Calculations on the 99Ru Mössbauer spectrum of Ag2Ru2O7 (C2/m) with r2SCAN yield an isomer shift against Ru metal (Ru) of 0.24 mm/s, a quadrupole coupling (Ru) of -0.81 mm/s, a field gradient Vzz (Ru) of -10.5 ×10²¹ V/m² and a field gradient's asymmetry (Ru) of 0.20.